LaScGeO5 (C2/c), Zr substituting for La, 1 in 4 | DFT (PBEsol) | net spin moment of the cell: 0.934 μB | largest spin moment on one atom: 0.361 μB
barium nickel oxide Ba$_{6}$Ni$_{5}$O$_{15}$ (R32), iron at the nickel position (site 3 of 3), 1-in-5 replacement | PBEsol+U | net spin moment of the cell: 6 μB | largest spin moment on one atom: 3.757 μB